Computed values

compound & space group & case & functional & remark & result \\
\hline
interstitially incorporated Rh in amorphous ZrSiO$_{4}$ & - & Fermi level at mid-gap & PBEsol on r²SCAN geometries & not checked against measurements; a learned potential made the glass & most stable charge state 1 e \\
Rh interstitial in hydrogenated amorphous silicon (a-Si:H, 10 at.% H) & - & Fermi level at mid-gap & r²SCAN+rVV10 on r²SCAN geometries & not checked against measurements; a learned potential made the glass; no lower charge was tried & most stable charge state -1 e \\
interstitial Sb in phosphosilicate glass, one P to every eight Si & - & Fermi level at mid-gap & r²SCAN & not checked against measurements; the glass is a bond-switching model & most stable charge state 0.00 e \\
interstitially incorporated Ni in H-containing amorphous SiBCN (8% H) & - & Fermi level at mid-gap & DD-PBE0 on r²SCAN geometries & not checked against measurements; the glass is a bond-switching model; the guest binds to a flaw of the glass in some cells & most stable charge state 0.00 e \\
an extra Sb atom in amorphous SiBCN with 8% H & - & Fermi level at mid-gap & PBEsol on r²SCAN geometries & not checked against measurements; the glass is a bond-switching model; the guest binds to a flaw of the glass in some cells; an electronic state is unsure & most stable charge state 0.00 e \\
isolated Ir atom dissolved in sp²-bonded a-BN & - & Fermi level at mid-gap & HSE06 on r²SCAN geometries & not checked against measurements; the glass is a bond-switching model; no lower charge was tried; the guest binds to a flaw of the glass in some cells & most stable charge state 0.00 e \\
SiC (silicon carbide) & P6$_{3}$mc, no. 186 & substitutional Ge on the Si site at the Si-core 90° Shockley partial in the basal plane, 4H polytype, Burgers vector 1/3⟨1-100⟩, line along ⟨11-20⟩, glide plane (0001), core structure: glide set, with the double-period reconstruction, one defect per 12.3 Å of line & HSE06 on r²SCAN geometries & not checked against measurements & most stable charge state (at the core, Fermi level at mid-gap) 0.00 e; most stable charge state (in the bulk, Fermi level at mid-gap) 0.00 e \\
one Sn atom incorporated in the a-SiC:H network with 42% H & - & Fermi level at mid-gap & r²SCAN+rVV10 on r²SCAN geometries & not checked against measurements; the glass is a bond-switching model; no lower charge was tried & most stable charge state 0.00 e \\
interstitially incorporated Ni in amorphous HfAl$_{2}$O$_{5}$ & - & Fermi level at mid-gap & r²SCAN & not checked against measurements; a learned potential made the glass & most stable charge state 2 e \\
added lanthanum atom in amorphous SiO$_{2}$ of low density & - & Fermi level at mid-gap & DD-PBE0 on r²SCAN geometries & not checked against measurements; the glass is a bond-switching model; a higher charge may be more stable & most stable charge state 1 e \\
AlN (aluminum nitride) & P6$_{3}$mc, no. 186 & Al-site In at a full basal ⟨a⟩ screw dislocation, Burgers vector 1/3⟨11-20⟩, line along ⟨11-20⟩, core structure: shuffle set, in the middle of a six-membered ring, one defect per 12.4 Å of line & HSE06 on r²SCAN geometries & not checked against measurements & most stable charge state (at the core, Fermi level at mid-gap) 0.00 e; most stable charge state (in the bulk, Fermi level at mid-gap) 0.00 e; transition level above the bulk valence band (+1/0, at the core) 0.30 eV; transition level above the bulk valence band (0/-2, at the core) 4.70 eV \\
amorphous SiO$_{2}$ with one OH group to six Si, containing one interstitial Sn atom & - & Fermi level at mid-gap & DD-PBE0 on r²SCAN geometries & not checked against measurements; the glass is a bond-switching model; no lower charge was tried & most stable charge state 2 e \\
Si (silicon) & Fd$\bar{3}$m, no. 227 & 90° Shockley partial dislocation with an Cl interstitial, Burgers vector 1/6⟨112⟩, line along ⟨110⟩, glide plane (111), core structure: glide set, with the single-period reconstruction, one defect per 15.4 Å of line & HSE06 on r²SCAN geometries & not checked against measurements & most stable charge state (at the core, Fermi level at mid-gap) 1 e; most stable charge state (in the bulk, Fermi level at mid-gap) 1 e; transition level above the bulk valence band (+1/-1, at the core) 0.82 eV; transition level above the bulk valence band (+1/0, in the bulk) 1.10 eV \\